First-principles data

r2SCAN on HSE06 geometries predicts that the point defect Mn_Si in 4H-silicon carbide (4H polytype, charge +1, spin 1, on the hexagonal site of Si, about C3v symmetry, nucleus: C with 3 Si at 1.90 Å and 1 Mn at 1.92 Å, 1.92 Å from the atom with the most spin, mean of 4 alike) (remark: may be spin-contaminated; in a test radical the isotropic part was over 25% off the all-electron value) has an isotropic HFCC for ¹³C of -19.8 MHz and a ¹³C anisotropic hyperfine parameter b (A∥ = a + 2b) of -3.14 MHz.

transition-state theory on rev-vdW-DF2//r2SCAN+rVV10 gives bis(acetylacetonato)dioxomolybdenum adsorbed on bare W(110) (1.48 nm² cell) (remark: this method missed its lab check on desorption; the adsorbed molecule has a nearly broken bond) an Arrhenius E_des for intact molecular desorption at 250 °C of 5.35 eV, a log10 of the molecular desorption rate constant in s⁻¹ at 150 °C of -41.9, a log10 of the molecular desorption rate constant in s⁻¹ at 250 °C of -29.7, a log10 of the molecular desorption rate constant in s⁻¹ at 350 °C of -21.5 and a log10 of the molecular desorption rate constant in s⁻¹ at 450 °C of -15.5.

PBE0-D3(BJ)//ωB97X-D3(BJ) gives the gas-phase ion-pair formation e⁻ + CH2SiMe3 → CH3Si(CH)(CH3)2⁺ (rearranged) + H⁻ + e⁻ (parent molecule: trimethylsilylmethyl radical) (remark: not checked against measurements) a 0 K thermochemical limit for the reaction of 9.38 eV.

r2SCAN+rVV10//rev-vdW-DF2 predicts that a (102) slab of RhSi (rhodium silicide) (Pnma, orthorhombic) (outer planes as cut: Rh/Si/RhSi/Si at depths of 0.0/0.1/0.5/0.8 Å, axes: 5.6 × 3.1 × 6.4 Å) (remark: not checked against measurements) has a surface energy σ of 2.82 J/m².

r2SCAN ΔSCF on r2SCAN+rVV10 geometries gives a surface N atom (bonded to Si, and to W of the adsorbate; 0.1 Å below the adsorbate-free surface's top heavy atom) beside reacted WF6 (split into F4W (on N and Si) and 2 × F (on Si)) on pristine (0001) facet of β-phase Si3N4 (adsorbate coverage of 0.67 per nm²) (remark: its lab check passed, but had no case like this; the surface is metastable, as it has a lower form; other products may be lower) a ΔBE_initial(N 1s) vs. substrate peak of 2.08 eV.

TASK on r2SCAN geometries predicts that InGaZnO4 (R3m) with Zr on 11.1% of the Ga sites (1.4×10²¹ cm⁻³) (crystal with Ga and Zn in separate layers, periodic array of neutral dopants, at the undoped r2SCAN lattice, no spin-orbit coupling) (remark: not checked against measurements) has a Fermi energy measured from the bottom of the conduction band in the dopant-free host with as many added electrons and a uniform neutralizing background of 1.262 eV.

r2SCAN on r2SCAN+rVV10 geometries gives reacted XeF2 (split into Xe (with no bond to the surface) and 2 × F (on Si)) on bare Si(100), with buckled dimers (p(2×2)) (coverage 0.85 per nm²) (remark: other products may be lower) an adsorbate-induced vacuum level shift relative to the adsorbate-free surface of 0.05 eV.

LAK ΔSCF on r2SCAN geometries gives an O atom (neighbours Ga at 1.91 Å (which has 5 O), Zn at 1.94 Å (4 O), In at 2.07 Å (6 O)) in amorphous In-Ga-Zn oxide (In:Ga:Zn = 2:1:2) (defect-free, quenched sample 1) (remark: not checked against measurements; a learned potential made the glass) an O 1s core-level shift (CLS) from the mean O binding energy in the pristine film of -0.23 eV.